First-principles data

Compound  Space group  Case  Method  Remark  E_f [eV]
Y₂Ir₄RhB₄  Fmmm  neutral Ir vacancy defect (site 2 of 2), 33-site supercell, all Δμ = 0 relative to the elemental phases  LDA  doubtful: it includes the strain energy of another functional's geometry  3.35
CaRhGa₃  I4mm  neutral antisite Ga on the Rh sublattice, 25-site supercell, all Δμ = 0 relative to the elemental phases  r²SCAN  -  0.74
RbNa5As2  Immm  neutral Rb vacancy, 32-atom cell, from the pure elements  GGA-PBEsol  -  1.89
Ga3Al3P5As  P2  neutral As-on-P antisite (site 3 of 3), 24-atom cell, from the pure elements  AM05  doubtful: it includes the strain energy of another functional's geometry  0.26
Sn3Ge5  Pmm2  neutral Sn vacancy (site 2 of 3), 32-atom cell, Sn-rich  r²SCAN  -  1.67
AuZn  P2₁3  neutral interstitial H atom, Zn-rich limit, 32-atom supercell  PET-OMAD-S (machine-learned potential)  -  0.84
Sc₄Al₃N₇  C2/m  neutral Al vacancy defect (site 1 of 2), 42-site supercell, all Δμ = 0 relative to the elemental phases  r²SCAN  -  8.21
WPd₆Zn  P4/mmm  neutral antisite W on the Zn sublattice, 32-site supercell, all Δμ = 0 relative to the elemental phases  BLYP  doubtful: it includes the strain energy of another functional's geometry  3.03